Within HSE06@PBE, the neutral N self-interstitial (N_i) in β-germanium(IV) nitride (space group P6_3/m, no. 176) (28-atom host supercell) is found to have a calculated energy separation between the highest filled and lowest empty states of 1.982 eV, a net spin magnetic moment per cell of 1 μB and a largest on-site spin moment of 0.278 μB.

Ge substituting for Si in MoSiAs (space group P4/nmm) (1 in 8) was studied in PBE, where its D(E) averaged from about 0.4 eV below to about 0.4 eV above E_F equals 0.538 states/eV per atom.

Within PBEsol, the triclinic ReSb4 (010) surface (space group P-1, no. 2) (12.9 Å thick layer) is found to have a D(E) averaged from about 0.2 eV below to about 0.2 eV above E_F of 0.509 states/eV per atom.

the rhombohedral ordered Sr0.5Ca0.5S0.5Te0.5 (11-20) surface (space group R3m, no. 160) (4.4 Å thick layer) was studied in PBE, where its surface energy equals 0.48 J m⁻².